Simulation summary

Task: estimate the MACE-MPA-0 (machine-learned potential) result for La2ScGaO6 (space group No. 123).
Answer: atomic volume 12.7 Å³/atom

Q: What does r2SCAN meta-GGA give for FeNbSe4 (space group No. 8) (biaxially strained by -0.5% in the (100) plane)?
A: The DOS(EF) is 0.241 states/eV per atom.